Calculated properties

compound  space group  case  theory  remark  result
C  Fd-3m  Cr on C's site, charge 0, spin 1, about Td symmetry  r2SCAN on HSE06 geometries  -  sum of C atomic spin populations 0.13 electrons; sum of Cr atomic spin populations 1.87 electrons
amorphous mixed oxide of indium, gallium and zinc in the atomic proportions 4:1:1  -  O atom (neighbours In at 2.15 Å (which has 6 O), In at 2.18 Å (6 O), Zn at 2.20 Å (5 O), In at 2.24 Å (6 O)), undefected host, quenched structure no. 6, broadening width 1 eV, energies corrected to reproduce the experimental peak in ZnO  r2SCAN with a full core hole  such values missed their lab check; a learned potential made the glass  O K-edge absorption onset at a cross section of 0.25 Mb 531.95 eV; E_centroid (O K-edge XAS, 528–548 eV) 537.85 eV; X-ray absorption peak energy E_p (O K edge, 1st of 2 peaks) 533.9 eV; O K-edge XAS peak position (peak 2 of 2) 538.0 eV
clean (10-10) facet of GaN  -  ordered monolayer of the carboxylic acid C7HF5O2 (R-COOH → RCOO* + H*, R = pentafluorophenyl, H* on a surface anion)  rev-vdW-DF2  not checked against measurements; a small difference, which magnifies errors  energy change per molecule added on taking the packing density from 2.43 to 3.04 per nm² (negative if energy is released) -3.9 eV; energy change per molecule added on taking the packing density from 3.04 to 4.06 per nm² (negative if energy is released) -2.9 eV
the reaction AlHCl2* → AlCl2* + H* on Co(0001)  -  -  harmonic transition-state theory on r2SCAN+rVV10//rev-vdW-DF2  the same calculation in rev-vdW-DF2 missed its lab check on barriers; no saddle, as the path falls straight to the products  300 °C reverse rate constant per site at unit coverages, log10(k/s⁻¹) 7.6; log10 of the probability of reaction per surface impingement from the gas at 300 °C 0.0
glassy InGaZnO4  -  Zn atom (bonded to 5 O; 2.42 Å from the defect) at an O vacancy (charge +2; the missing O was bonded to 1 In, 1 Ga and 2 Zn; nearest metals Zn at 2.2 Å, Zn at 2.4 Å, Ga at 2.5 Å, In at 2.6 Å and Ga at 3.5 Å)  DFT-r2SCAN  such values missed their lab check; a learned potential made the glass; the sign means little, as η is near 1  nuclear quadrupole coupling constant C_Q of ⁶⁷Zn 11.8 MHz; quadrupolar asymmetry parameter η_Q 0.92
CdMg3Te4  P-43m  C interstitial (C_{i}), chemically ordered alloy, elemental reservoirs (Δμ_i = 0 for all species)  rev-vdW-DF2 with HSE06 band edges  a lower state may be missing; not checked against measurements  formation energy (E_F = E_g/2) 5.17 eV; preferred defect charge q with the electron chemical potential at mid-gap 0.00 e
amorphous In-Ga oxide (In:Ga = 3:1)  -  O atom (bonded to 3 In and 1 Ga; 3.21 Å from the defect) at interstitial H (charge -1; as H on metal; nearest metals In at 1.8 Å, In at 1.9 Å, In at 3.0 Å, In at 3.1 Å and In at 3.1 Å)  HSE06 on r2SCAN geometries  such values missed their lab check; a learned potential made the glass; usually not the lowest form at this charge  ¹⁷O quadrupole coupling C_Q (eQV_zz/h) 1.57 MHz
single Na adatom on monolayer MoSe2  -  -  r2SCAN+rVV10  may depend on the cell and k-mesh  shortest distance to an Se atom at the most stable adsorption site 2.84 Å; height above the topmost atom of the clean surface at the most stable adsorption site 2.07 Å; Bader charge q in the most favorable site 0.89 e; absolute Hirshfeld spin moment of the adatom at its most stable site 0.02 μ_B
α-quartz SiO2  -  Li-N pair (Li_{i}–N_{O}), charge +1, spin 1/2, about C1 symmetry, nucleus: O with 2 Si at 1.59 to 1.62 Å, 2.75 Å from the atom with the most spin  DFT-HSE06  -  a_iso(¹⁷O) -0.95 MHz; A_dip(¹⁷O) (A∥ = A_iso + 2A_dip) -5.06 MHz; e²qQ/h for ¹⁷O -5.22 MHz; electric field gradient asymmetry parameter 0.34; N↑ − N↓ in the atom's Voronoi cell 0.025 electrons; spin-up minus spin-down p occupation in the atom's PAW sphere 0.023 electrons
amorphous In-Ga-Zn oxide (In:Ga:Zn = 1:1:2)  -  O atom (bonded to 2 In and 2 Zn; 2.86 Å from the defect) at an O vacancy (charge 0; the missing O was bonded to 2 In, 1 Ga and 1 Zn; nearest metals Ga at 1.6 Å, In at 1.9 Å, Zn at 2.3 Å, In at 2.7 Å and Ga at 3.0 Å)  HSE06 on r2SCAN geometries  such values missed their lab check; a learned potential made the glass; includes a lasting rearrangement of the glass  ¹⁷O quadrupole coupling C_Q (eQV_zz/h) 1.97 MHz
amorphous ZrSiO4  -  one Ar atom, at one cell's lowest site, centred 1.95 Å from the nearest atom of the undisturbed glass, closest contact Ar to O 2.77 Å  PBE0-D3(BJ) on r2SCAN+rVV10 geometries  not checked against measurements; a learned potential made the glass; bonds of the glass change  binding energy of the dissolved species in the host (free gas as zero, negative if bound) 0.39 eV
gas-phase ligand-exchange reaction Mo(CH3)2F4 + Al(CH3)3 → Mo(CH3)3F3 + Al(CH3)2F  -  -  PW6B95-D3(BJ)//ωB97X-D3(BJ)  not checked against measurements  enthalpy of reaction at 298 K -69.6 kJ mol⁻¹